Computed values

Q: What does r2SCAN + SOC give for C18H32Cl2N2O4 (P-1)?
A: The spin splitting of the valence band is 0.00 meV, the k-linear spin-splitting coefficient of the valence band is 0.00 eV Å, the conduction band spin-splitting energy is 0.00 meV and the conduction-band spin-splitting coefficient α is 0.00 eV Å.

Task: estimate the r2SCAN+U+rVV10 result for Fr2VI6 (R-3m).
Answer: interband ε_2 at 0.5 eV 3.0, interband ε_2 at 0.75 eV 0.95, interband ε_2 at 1 eV 0.35, interband ε_2 at 1.25 eV 0.97, interband ε_2 at 1.5 eV 0.99 and interband ε_2 at 2 eV 0.59

Task: estimate the r2SCAN meta-GGA result for Ca2IrCuAl4 (Amm2).
Answer: Ca 3d PDOS at E_F (states/eV/Ca atom) 0.34, Ir 5d PDOS at E_F (states/eV/Ir atom) 0.35, Cu 3d PDOS at E_F (states/eV/Cu atom) 0.056 and Al 3p PDOS at E_F (states/eV/Al atom) 0.38

Q: What does r2SCAN meta-GGA give for Zr6Ni16Al7 (Fm-3m)?
A: The ⟨V_Bader⟩(Zr) is 14.8 Å^3, the ⟨V_Bader⟩(Ni) is 16.2 Å^3 and the ⟨V_Bader⟩(Al) is 6.3 Å^3.

Q: What does r2SCAN meta-GGA give for SrVN2 (P21/c)?
A: The ΔE_f is -1.3 eV atom⁻¹.

Q: What does r2SCAN meta-GGA give for NaTlCaF6 (P42nm)?
A: The E(VB) − E(VB−1) is 0.00 eV.

Q: What does r2SCAN meta-GGA give for Co6NiAs4 (P-6m2)?
A: The Drude plasma frequency is 2.35 eV, the rms electron group velocity at E_F is 2.36 ×10⁵ m/s, the bulk resistivity × electron mean free path is 23.6 ×10⁻¹⁶ Ω m², the plasma frequency along the direction where it is lowest is 2.15 eV, the Drude plasma energy (maximum over directions) is 2.70 eV and the resistivity scaling figure of merit ρλ for the best axis is 16.4 ×10⁻¹⁶ Ω m².

Q: What does r2SCAN meta-GGA give for Ba4Nb2O9 (P-3m1)?
A: The elastic shear modulus is 46.5 GPa, the tensile modulus is 118 GPa, the lateral contraction ratio ν is 0.27, the density ρ is 5.74 g/cm^3, the bulk modulus under hydrostatic loading is 83.6 GPa and the universal anisotropy index A^U is 0.15.

Task: estimate the HSE06 hybrid DFT result for C30H48O2 (P-1).
Answer: calculated minimum direct energy gap 3.85 eV and calculated E_g^SOC 3.84 eV

Task: estimate the r2SCAN meta-GGA result for Ti2Pt8Ge (Immm).
Answer: resistivity–mean free path product along the worst axis 72.1 ×10⁻¹⁶ Ω m²

Task: estimate the r2SCAN meta-GGA result for Rb4(O2)3 (Fdd2).
Answer: O 2p PDOS at E_F (states/eV/O atom) 0.65

Q: What does r2SCAN meta-GGA give for La2CuZn4Al3 (P-4m2)?
A: The Zn 3d orbital occupancy per atom is 9.9, the E_F-referenced center of mass of the occupied Zn 3d partial DOS is -7.39 eV, the Al 3p orbital occupancy per atom is 2.9 and the E_F-referenced center of mass of the occupied Al 3p partial DOS is -2.41 eV.